Crystal; Symmetry; System; Method; Incompressibility [GPa]; experiment
t-ZrO2; -; under 20 GPa pressure; PET-OMAD-S (machine-learned potential); 288; ZrO2 (ZrO2 type, 7-coordinated, P21/c) at ambient pressure: bulk modulus = 210 GPa
PbMnBr2I2; C2/m; -; rVV10; 20; -
ZrTi2AgIn2; I4/mmm; -; GGA-PBEsol; 112; -
ordered CdS0.25Se0.5Te0.25; P-4m2; -; GGA-PBEsol; 52; -
Cd6HfO8; Fm-3m; -; GGA-PBEsol; 126; -
CaRhAs; P-6m2; -; SevenNet-l3i5 (machine-learned potential); 81; -
BaMg3O4; Pm-3m; -; vdW-DF2; 98; -
SrSnHgO2I2; Cm; -; GGA-PBEsol; 36; -
Ti3GeTe8; P2; -; GGA-PBEsol; 56; -
CoPtH6; R-3; -; GGA-PBEsol; 70; -
NaGaSi; P63/mmc; -; SevenNet-l3i5 (machine-learned potential); 39; -
CoSnPb; Ima2; -; GGA-PBEsol; 102; -
SnPtGe; F-43m; -; AM05; 117; -
CuAu-ordered AgInSe2; -; -; PET-MAD-S 1.6 (machine-learned potential); 48; AgInSe2 (chalcopyrite, I-42d): bulk modulus = 42 GPa
ordered ZnSe0.125Te0.875; P-42m; -; GGA-PBEsol; 52; -
Pd3Pb; Pm-3m; -; PET-OMAD-S (machine-learned potential); 143; -